Computed values

[RPBE//rev-vdW-DF2] CH3C(C)C(CC)CHCHCC on Ru(0001) (remark: the same calculation in rev-vdW-DF2 missed its lab check): formation energy (against CH4(g) and H2(g)) = 13.89 eV
[rev-vdW-DF2] cyclic adsorbate cyclo[CCCH(O)CHCHCH] on a Mo(110) slab (remark: this method missed its lab check): formation energy (against H2O(g), CH4(g) and H2(g)) = 4.88 eV
[RPBE//rev-vdW-DF2] Rh(cyclo[CCH2CH2CHCHCH2CH2CH])Cp adsorbed on Rh(211) (remark: the same calculation in rev-vdW-DF2 missed its lab check; some starts fell apart, so it may be short-lived): formation energy (against Rh(s), CH4(g) and H2(g)) = 14.64 eV
[HISS] O_i in a-InGaZnO4 (quench rate 3 K/ps), at a site where it rests at charge 0 as a peroxide ion, with O bonded to Ga at 1.89 Å, Zn at 2.01 Å, Ga at 2.27 Å, and O bonded to Ga at 1.96 Å, Zn at 2.26 Å, Fermi level at the conduction band minimum, against ½O2 (remark: a learned potential made the glass; not checked against measurements, and a related check on crystals missed; a single hole may be bound too weakly; one site in one model): formation energy (charge -1) = -0.43 eV
[HSE06] N dopant at the O site of amorphous In-Zn-O with cation ratio In:Zn = 1:1, site: O, original coordination: 2 Zn (1.87, 1.95 Å) + 1 In (2.03 Å), Fermi level: CBM, reference states: ½N2 and ½O2 (remark: a learned potential made the glass; not checked against measurements, and a related check on crystals missed; a single hole may be bound too weakly; one site in one model): formation energy (charge 0) = 4.40 eV
[r2SCAN+rVV10//rev-vdW-DF2] CHCHCHCHC(C)O on Ir(211) (remark: the same calculation in rev-vdW-DF2 missed its lab check): formation energy (against CH4(g), H2O(g) and H2(g)) = 5.85 eV